Simulation summary

MnCu3 (P4/mmm) was studied in PET-OMat-S (machine-learned potential) (remark: not the ground state), where its average volume per atom equals 12.3 Å³ per atom. Within SevenNet-l3i5 (machine-learned potential), ZrVSe4 (Pc) (remark: doubtful: it relaxed to a cell whose proportions differ from the given one's by over 8%; without LO-TO splitting) is found to have a highest optical phonon frequency at Γ of 225 cm-1.